Calculated properties

wurtz-stannite Cu2MgSiSe4, Cu-on-Mg antisite, growth conditions giving the lowest defect formation energy by r2SCAN with HSE06 band edges → formation energy with Fermi level at valence band top (charge 0) 0.72 eV, formation energy with Fermi level at valence band top (charge -1) 0.84 eV
GeS2 (P4_2/nmc, #137), P-on-S substitution by r2SCAN+rVV10 with HSE06 band edges → transition level above valence band (+1/0) 1.06 eV, transition level below conduction band (+1/0) 1.20 eV, transition level above valence band (0/-1) 1.65 eV, transition level below conduction band (0/-1) 0.62 eV
β-BaCu4S3, Mg-on-Cu substitution, at (0, 0.5, 0.13), Wyckoff 8f by HSE (remark: The perfect crystal gains by a distortion that a defect or a carrier set off in another calculation, so it is probably unstable at 0 K, and these numbers are for the undistorted form) → transition level above valence band (+1/0) 0.87 eV, transition level below conduction band (+1/0) 0.01 eV
Sr3Al2Ge2 (Immm, #71), (013) surface, Sr-terminated, with Al beneath by r²SCAN → work function 2.24 eV